According to r2SCAN, AuLi10N3 (No. 187) has a closest Li–N contact distance of 1.91 Å and a closest Li–Au contact distance of 2.85 Å.

According to r2SCAN+U, Ba3MnO9Ti2 (No. 186) has a closest Mn–O contact distance of 1.87 Å, a closest Ti–O contact distance of 1.89 Å and a closest Ba–O contact distance of 2.75 Å.

At the r2SCAN level, MgPd4ScSn2 (No. 166) shows a closest Pd–Sn contact distance of 2.79 Å, a closest Mg–Pd contact distance of 2.80 Å and a closest Sc–Pd contact distance of 2.82 Å.

According to r2SCAN+U, RbPuMo2O8 (P-3m1) has a closest Mo–O contact distance of 1.72 Å, a closest Pu–O contact distance of 2.34 Å and a closest Rb–O contact distance of 3.02 Å.

According to r2SCAN, Sc2SnZn2 (No. 127) has a distance between nearest zinc atoms of 2.41 Å, a closest Zn–Sn contact distance of 2.69 Å and a closest Sc–Zn contact distance of 2.89 Å.

At the r2SCAN level, AlNdNi (No. 189) shows a closest Ni–Al contact distance of 2.58 Å and a closest Nd–Ni contact distance of 2.92 Å.

At the r2SCAN level, ordered MgIn4.5Ga0.5 (No. 123) shows a closest In–Ga contact distance of 3.22 Å, a distance between nearest indium atoms of 3.22 Å and a closest Mg–In contact distance of 3.22 Å.

At the r2SCAN+rVV10 level, B2H12Li2N2 (No. 19) shows a closest N–H contact distance of 1.02 Å, a closest B–H contact distance of 1.21 Å and a closest Li–H contact distance of 1.94 Å.